Formula, Symmetry, Case, Method, Result
BaAu2Zn2, "I4/mmm, #139", -, r²SCAN+SOC, cell volume per atom 23 Å³ per atom
ScSeF, "C2/m, #12", -, MACE-MPA-0+D3(BJ) (machine-learned potential), cell volume per atom 18 Å³ per atom
Mg2HfZr3In6, I4mm, at 4.5 GPa, HSE06, density of states within about 0.4 eV of the Fermi energy 0.395 states/eV per atom
HfZrSe3Te, "P3m1, #156", -, r²SCAN+rVV10, a-axis length 3.821 Å; cell parameter along the c axis 12.70 Å; density 6.559 g/cm3; average nearest-neighbor distance 2.715 Å; d_min(Se–first shell) 2.657 Å; maximum first-shell Se–neighbour separation r_max 2.700 Å
AuCuBr6, "R-3, #148", -, HISS, cell volume per atom 27 Å³ per atom
WPtAg, "P4/nmm, #129", -, HSEsol, computed electronic band gap 0.0 eV
thortveitite-type scandium disilicate, -, "(001) biaxial strain, ε = +2.4%", HSE06, computed electronic band gap 6.2 eV
Ba2SrInC, "P4/mmm, #123", -, HSE06, density of states within about 0.2 eV of the Fermi energy 1.363 states/eV per atom